Simulation summary

r2SCAN+rVV10 predicts that Te$_2$SO$_7$ [Pmn2$_1$] has a ΔH$_f$ of -1.3 eV atom⁻¹.
Experiment gives CdTe (zincblende, F-43m) a formation enthalpy of -22.1 kcal/mol. HSE06+D3 gives cinnabar CdTe [P3$_2$21] a ΔH$_f$ of -0.4 eV atom⁻¹.
DFT (r2SCAN) gives LaCoGe [P4/nmm] (spin-paired calculation) a ΔH$_f$ of -0.5 eV atom⁻¹.
r2SCAN+U gives R-phase BiFeO$_3$ a ΔH$_f$ of -1.5 eV atom⁻¹.
r2SCAN+rVV10 predicts that Li$_2$ErCuBr$_6$ [C2] has a ΔH$_f$ of -1.6 eV atom⁻¹.
DFT (r2SCAN) gives Sc$_3$Pd$_4$ [R-3] a ΔH$_f$ of -0.9 eV atom⁻¹.
r2SCAN+rVV10 gives Sc$_3$Te$_2$Se$_2$ [C2/m] a ΔH$_f$ of -1.7 eV atom⁻¹.
DFT (r2SCAN) gives Ti3PdC2 [P63/mmc] a ΔH$_f$ of -0.9 eV atom⁻¹.
r2SCAN+rVV10 gives SrZnO$_2$ [Pnma] a ΔH$_f$ of -2.4 eV atom⁻¹.
HSEsol predicts that In4SnSe8 [R3m] has a ΔH$_f$ of -0.6 eV atom⁻¹.
DFT (r2SCAN) predicts that Pd13Ge2 [P-1] has a ΔH$_f$ of -0.2 eV atom⁻¹.
DFT (r2SCAN) gives monoclinic Nb$_6$C$_5$ a ΔH$_f$ of -0.7 eV atom⁻¹.
DFT (r2SCAN) predicts that Cd$_{11}$In [I4$_1$/amd] has a ΔH$_f$ of 0.0 eV atom⁻¹.
DFT (r2SCAN) gives MnRh$_3$ [Pm-3m] a ΔH$_f$ of -0.2 eV atom⁻¹.
DFT (r2SCAN) predicts that Na6ScTa3Si6O24 [P1] has a ΔH$_f$ of -2.9 eV atom⁻¹.
HSEsol gives MgTa$_2$O$_6$ [Pnma] a ΔH$_f$ of -3.0 eV atom⁻¹.
r2SCAN+rVV10 gives Rb$_2$S$_2$ [P-62m] a ΔH$_f$ of -1.1 eV atom⁻¹.
r2SCAN+U predicts that Li$_7$Cu$_5$Mn$_{12}$O$_{32}$ [R3] has a ΔH$_f$ of -1.8 eV atom⁻¹.
DFT-PBEsol gives Y8C3N [R-3m] a ΔH$_f$ of -0.6 eV atom⁻¹.
r2SCAN+rVV10 predicts that CaCe(AsO4)2 [I-4m2] has a ΔH$_f$ of -2.4 eV atom⁻¹.
DFT (r2SCAN) gives YSc$_3$O$_6$ [Ia-3] a ΔH$_f$ of -3.8 eV atom⁻¹.
r2SCAN+D4 gives Hg$_3$P$_8$ [P-3m1] a ΔH$_f$ of 0.1 eV atom⁻¹.
r2SCAN+rVV10 gives Mn$_2$In$_2$O$_7$ [Fd-3m] a ΔH$_f$ of -2.0 eV atom⁻¹.
r2SCAN+U predicts that NiAlTeO$_6$ [P4$_2$nm] has a ΔH$_f$ of -1.7 eV atom⁻¹.
DFT (r2SCAN) gives CaPb$_2$RuO$_6$ [P2$_1$/c] a ΔH$_f$ of -1.6 eV atom⁻¹.
DFT-PBEsol predicts that Sc$_2$In$_2$Se [R-3m] has a ΔH$_f$ of -0.8 eV atom⁻¹.
In experiments on TiP (hexagonal, P63/mmc), the formation enthalpy is -283 kJ/mol (298 K). DFT (r2SCAN) predicts that TiP [Fm-3m] has a ΔH$_f$ of -1.2 eV atom⁻¹.
r2SCAN+rVV10 gives SrBi2O(BO3)2 [P63/m] a ΔH$_f$ of -2.3 eV atom⁻¹.
r2SCAN+rVV10 gives TlY5Se4 [I4/m] a ΔH$_f$ of -1.8 eV atom⁻¹.
DFT (r2SCAN) gives GaGe3C3N [Pm] a ΔH$_f$ of 0.2 eV atom⁻¹.
DFT (r2SCAN) gives Na$_4$CrO$_5$ [I4] a ΔH$_f$ of -1.8 eV atom⁻¹.
r2SCAN+rVV10 predicts that ScInSe$_3$ [Cmc2$_1$] has a ΔH$_f$ of -1.3 eV atom⁻¹.